DFT results

Compound	Case	Method	Remark	Result
wurtzite GaN doped with 33.3% Y on the cation sites	(0001) film at 0% biaxial strain, one quasi-random Ga32Y16N48 cell	LDA	not checked against measurements	a 3.367 Å; c-axis length 5.244 Å
zinc blende Ga0.75Sc0.25N doped with 8.33% Lu on the cation sites	stress-free, one quasi-random Ga32Sc12Lu4N48 cell	LDA	not checked against measurements	a 4.591 Å
Ca-Sn co-doped wurtzite AlN with 16.7% Ca and 16.7% Sn on the cation sites	stress-free, one quasi-random Al32Ca8Sn8N48 cell	r2SCAN	not checked against measurements	a 3.280 Å; c-axis length 5.233 Å
rock salt-type Al0.83Sc0.17N:Gd (8.33% of cations)	stress-free, one quasi-random Al36Sc8Gd4N48 cell	r2SCAN+rVV10	not checked against measurements	a 4.233 Å
TiO2 in the rutile structure with Ga on 2 of the Ti sites and 1 O site left vacant in 8 formula units	lowest arrangement found, (101) film clamped to the lattice of IrO2, space group P1, the ideal rutile cell's axes	r2SCAN+rVV10	not checked against measurements; for one orientation of the dopants	lattice constant a 4.620 Å; b 4.475 Å; cell length c 2.985 Å; V per formula unit 30.84 Å^3; maximum deviation of the cell angles from 90° 1.7 degrees
LaLuO3 perovskite	(001) film at -3% biaxial strain, space group P21/m, pseudocubic axes a ≤ b	r2SCAN+rVV10	not checked against measurements	lattice constant a 4.026 Å; b 4.026 Å; cell length c 4.266 Å; V per formula unit 69.11 Å^3; ⟨B–X–B⟩ angle (B = octahedral cation, X = bridging anion) 142.8 degrees; maximum deviation of the cell angles from 90° 1.6 degrees
Sc-alloyed AlN in the layered hexagonal phase (layers held flat, 50% Sc on cation sites, ordered in full columns along c)	stress-free, Al24Sc24N48 cell	LDA	-	a 3.461 Å; c-axis length 4.322 Å
lutetium-doped GaN, hexagonal BN-like polymorph with planarity enforced, 8.33% cation-site doping	stress-free, one quasi-random Ga44Lu4N48 cell	LDA	not checked against measurements	a 3.332 Å; c-axis length 4.644 Å